First-principles data

compound & symmetry & case & theory & shortest Sn···Sn pair distance d_min [Å] \\
\hline
orthorhombic intermetallic W9Sn2Pt16 & Immm & close pair & r2SCAN & 2.936 \\
monoclinic SnIn7La4Ca2Sr2 & Cm & middle pair & r2SCAN & 5.491 \\
triclinic Sr9Al8SnSi18 (strontium aluminum tin silicide) & P1 & middle pair & r2SCAN & 4.207 \\
Hf4W2Al5Sn & Cm & close pair & r2SCAN & 2.837 \\
Sn2Bi10Se9O12 & P1 & close pair & r2SCAN & 3.603 \\
In5SnSe6 & P-1 & close pair & r2SCAN & 3.713 \\